Computed values

formula; symmetry; system; functional; remark; energy of substitution [eV]
9M-BaIrO3; -; Sn_Ir (site 2 of 4), 1/6 substitution; DFT-r2SCAN; -; -1.92
rhombohedral BiFeO3; R3c; Ag_Bi, 1/6 substitution; DFT-r2SCAN; -; 3.67
HfNi2Si2; I4/mmm; Na substituting for Hf, 1 in 5; PET-OMat-S (machine-learned potential); -; 2.56
orthorhombic Mo4Cr3; Cmmm; Pb_Mo (14-fold site), 1/16 substitution; DFT-PBEsol; -; 2.02
orthorhombic ordered Hg0.25Zn0.75Te; Pmm2; Br_Te (next to 2 Hg and 2 Zn), 1/16 substitution; DFT-PBEsol; doubtful; 0.09
BaZn2GeSi; I4mm; La substituting for Ba, 1 in 5; DFT-r2SCAN; -; -0.26
triclinic Ta3Nb5As3P5; P1; Ge_P (next to 6 Nb), 1/10 substitution; PET-OMat-S (machine-learned potential); -; 1.67
triclinic CaGe2O5; -; Cr_Ca, 1/4 substitution; DFT-HSE06; doubtful: it includes the strain energy of another functional's geometry; 3.52